Calculated properties

According to PBEsol on HSE06 geometries, Al at the Ga position complexed with N at the O position in monoclinic IGZO (P2/m, No. 10) (Ga and Zn ordered in rows, charge +2, spin 1/2, on the O site with 2 Ga and 2 Zn at a mean 1.99 Å, about Cs symmetry, nucleus: Zn with 3 O at 1.97 to 1.98 Å and 1 N at 2.12 Å, 2.12 Å from the atom with the most spin, mean of 2 alike) (remark: the isotropic part lacks core polarization) has an isotropic hyperfine coupling constant of ⁶⁷Zn of 21.4 MHz and a b(⁶⁷Zn) (hyperfine convention A∥ = a + 2b) of 5.41 MHz.

According to r2SCAN on HSE06 geometries, Si at the Zn position complexed with a Zn-site vacancy in B4 zinc oxide (charge +1, spin 1/2, about C1 symmetry, nucleus: Zn with 4 O at 1.97 to 1.98 Å, 3.56 Å from the atom with the most spin) (remark: the isotropic part lacks core polarization) has an isotropic hyperfine coupling constant of ⁶⁷Zn of -3.69 MHz and a b(⁶⁷Zn) (hyperfine convention A∥ = a + 2b) of -0.40 MHz.